WFe4Ir [F-43m, no. 216] was studied in r2SCAN meta-GGA, where its W-5d N(EF) per eV per W atom equals 0.77, its Fe-3d N(EF) per eV per Fe atom equals 0.53 and its Ir-5d N(EF) per eV per Ir atom equals 0.62. Within r2SCAN+U, Sr4CuRh2O9 [C2, no. 5] is found to have a Sr-4d N(EF) per eV per Sr atom of 0.040, a Cu-3d N(EF) per eV per Cu atom of 0.043, a Rh-4d N(EF) per eV per Rh atom of 1.06 and an O-2p N(EF) per eV per O atom of 0.21. Within r2SCAN meta-GGA, TiMoZn2 [P4/mmm, no. 123] is found to have a Ti-3d N(EF) per eV per Ti atom of 0.92, a Mo-4d N(EF) per eV per Mo atom of 0.65 and a Zn-3d N(EF) per eV per Zn atom of 0.013. YbCd2Sb2 [P-3m1, no. 164] was studied in r2SCAN+rVV10, where its Yb-5d N(EF) per eV per Yb atom equals 0.064, its Yb-4f N(EF) per eV per Yb atom equals 0.51, its Cd-4d N(EF) per eV per Cd atom equals 0.002, its Sb-5s N(EF) per eV per Sb atom equals 0.003 and its Sb-5p N(EF) per eV per Sb atom equals 0.066. Within r2SCAN meta-GGA, Y4InSi [P2_1/m, no. 11] is found to have an Y-4d N(EF) per eV per Y atom of 0.71, an In-5s N(EF) per eV per In atom of 0.020, an In-5p N(EF) per eV per In atom of 0.24 and a Si-3p N(EF) per eV per Si atom of 0.11. Nb2Ir2In [P4/mbm, no. 127] was studied in r2SCAN meta-GGA, where its Nb-4d N(EF) per eV per Nb atom equals 0.67, its Ir-5d N(EF) per eV per Ir atom equals 0.29, its In-5s N(EF) per eV per In atom equals 0.068 and its In-5p N(EF) per eV per In atom equals 0.26. ScPd5In4 [P4/mmm, no. 123] was studied in r2SCAN meta-GGA, where its Sc-3d N(EF) per eV per Sc atom equals 0.53, its Pd-4d N(EF) per eV per Pd atom equals 0.20, its In-5s N(EF) per eV per In atom equals 0.089 and its In-5p N(EF) per eV per In atom equals 0.31. Within r2SCAN meta-GGA, CaRh2Ga3 [P6/mmm, no. 191] is found to have a Ca-3d N(EF) per eV per Ca atom of 0.24, a Rh-4d N(EF) per eV per Rh atom of 0.81, a Ga-4s N(EF) per eV per Ga atom of 0.036 and a Ga-4p N(EF) per eV per Ga atom of 0.45. HfZrAgAu [P4mm] was studied in r2SCAN meta-GGA, where its Hf-5d N(EF) per eV per Hf atom equals 0.57, its Zr-4d N(EF) per eV per Zr atom equals 0.68, its Ag-4d N(EF) per eV per Ag atom equals 0.028 and its Au-5d N(EF) per eV per Au atom equals 0.045. ScTaCr4 [F-43m, no. 216] was studied in r2SCAN meta-GGA, where its Sc-3d N(EF) per eV per Sc atom equals 0.18, its Ta-5d N(EF) per eV per Ta atom equals 0.19 and its Cr-3d N(EF) per eV per Cr atom equals 0.50. Within r2SCAN meta-GGA, CePt3Al5 [Pnma, no. 62] is found to have a Ce-5d N(EF) per eV per Ce atom of 0.57, a Ce-4f N(EF) per eV per Ce atom of 1.10, a Pt-5d N(EF) per eV per Pt atom of 0.16 and an Al-3p N(EF) per eV per Al atom of 0.28. Co3Ir [Pnma, no. 62] was studied in r2SCAN meta-GGA, where its Co-3d N(EF) per eV per Co atom equals 0.72 and its Ir-5d N(EF) per eV per Ir atom equals 0.56. Within r2SCAN meta-GGA, Y3Fe7Si2 [R-3m, no. 166] is found to have an Y-4d N(EF) per eV per Y atom of 0.45, a Fe-3d N(EF) per eV per Fe atom of 0.34 and a Si-3p N(EF) per eV per Si atom of 0.19. NiUSe3 [Pnma, no. 62] was studied in r2SCAN meta-GGA, where its Ni-3d N(EF) per eV per Ni atom equals 0.15, its U-6d N(EF) per eV per U atom equals 0.019, its U-5f N(EF) per eV per U atom equals 0.097 and its Se-4p N(EF) per eV per Se atom equals 0.039. Within r2SCAN meta-GGA, Na9Sn4 [P6_3/mmc, no. 194] is found to have a Sn-5s N(EF) per eV per Sn atom of 0.023 and a Sn-5p N(EF) per eV per Sn atom of 0.79. Within r2SCAN meta-GGA, HfZr12In3 [P4/mmm, no. 123] is found to have a Hf-5d N(EF) per eV per Hf atom of 0.76, a Zr-4d N(EF) per eV per Zr atom of 0.96, an In-5s N(EF) per eV per In atom of 0.028 and an In-5p N(EF) per eV per In atom of 0.29. HfPd6Cu [P4/mmm] was studied in r2SCAN meta-GGA, where its Hf-5d N(EF) per eV per Hf atom equals 0.33, its Pd-4d N(EF) per eV per Pd atom equals 0.67 and its Cu-3d N(EF) per eV per Cu atom equals 0.24. Within r2SCAN meta-GGA, La3PdGa3Ge2 [P-62m, no. 189] is found to have a La-5d N(EF) per eV per La atom of 0.60, a La-4f N(EF) per eV per La atom of 0.064, a Pd-4d N(EF) per eV per Pd atom of 0.25, a Ga-4s N(EF) per eV per Ga atom of 0.049, a Ga-4p N(EF) per eV per Ga atom of 0.24 and a Ge-4s N(EF) per eV per Ge atom of 0.026. Within r2SCAN meta-GGA, LaScAu [P4/nmm] is found to have a La-5d N(EF) per eV per La atom of 0.95, a La-4f N(EF) per eV per La atom of 0.10, a Sc-3d N(EF) per eV per Sc atom of 0.90 and an Au-5d N(EF) per eV per Au atom of 0.048. Within r2SCAN meta-GGA, Sr2PdSn8 [P4/mmm, no. 123] is found to have a Sr-4d N(EF) per eV per Sr atom of 0.25, a Pd-4d N(EF) per eV per Pd atom of 0.21, a Sn-5s N(EF) per eV per Sn atom of 0.066 and a Sn-5p N(EF) per eV per Sn atom of 0.31. CaYGa6 [Pmm2] was studied in r2SCAN meta-GGA, where its Ca-3d N(EF) per eV per Ca atom equals 0.27, its Y-4d N(EF) per eV per Y atom equals 0.56, its Ga-4s N(EF) per eV per Ga atom equals 0.062 and its Ga-4p N(EF) per eV per Ga atom equals 0.24. UPt [Cmcm, no. 63] was studied in r2SCAN meta-GGA, where its U-6d N(EF) per eV per U atom equals 0.53, its U-5f N(EF) per eV per U atom equals 1.44 and its Pt-5d N(EF) per eV per Pt atom equals 0.18. YCo2Ni [R-3m] was studied in r2SCAN meta-GGA, where its Y-4d N(EF) per eV per Y atom equals 0.24, its Co-3d N(EF) per eV per Co atom equals 0.53 and its Ni-3d N(EF) per eV per Ni atom equals 0.48. V12FeGe3 [Pmmm, no. 47] was studied in r2SCAN meta-GGA, where its V-3d N(EF) per eV per V atom equals 1.11, its Fe-3d N(EF) per eV per Fe atom equals 0.64, its Ge-4s N(EF) per eV per Ge atom equals 0.016 and its Ge-4p N(EF) per eV per Ge atom equals 0.14.